Simulation summary

Formula & Space group & System & Theory & Reflectance contrast between polarisations at 250 nm [points] \\
\hline
LiSnSb & F-43m & wavelength: 250, thickness: 10 & DFT-PBEsol & 0 \\